Computed values

| crystal | case | functional | remark | height of the mobile cation above the layer's middle [Å] |
|---|---|---|---|---|
| CuInP2Se6 monolayer isostructural with monolayer CuInP2S6 | +2% equibiaxial strain, geometry optimization from a polar initial guess, dipole moment upward | DFT (PBEsol) | the same calculation in r2SCAN+rVV10 missed its lab check | 1.303 |